At the r²SCAN level, Hf at the Σ13 (510)[001] STGB in bcc Mo (one solute atom per 0.76 nm²) (remark: not checked against measurements) shows a free-surface segregation energy from a substitutional site in bulk Mo (negative if bound) (solute at its most stable site on either fracture surface) of -0.86 eV.